Formula & Symmetry & System & Functional & Remark & Phonon MFP at 50% thermal conductivity accumulation [nm] \\
\hline
ZnInGaO$_4$ (indium gallium zinc oxide) & R3m & substitutional B on the Zn site, ordered host, 1×10²⁰ defects per cm³ in charge state +1, at 300 K, within the RTA, excluding free-carrier scattering & HSE06 (partly with r²SCAN force constants) + T-matrix and Boltzmann transport & the same calculation in r2SCAN missed its lab check on dopants that give free carriers; the defect's scattering is probably a little low; the real, disordered material conducts heat much less well & 240 \\
monoclinic ZrO2 & P21/c & vacancy on Zr's site, charge -4, no free-carrier scattering, 1e20 defects/cm³, 300 K, relaxation-time approximation & HSE06 (partly with r²SCAN force constants) + T-matrix and Boltzmann transport & the same calculation in r2SCAN missed its lab check on dopants that give free carriers; the defect's scattering is probably a little low; the change in the bonds probably reaches beyond the atoms calculated; the host's anharmonic force constants fit less well than usual; a lower structure may have been missed; this charge state may not be the stable one & 14 \\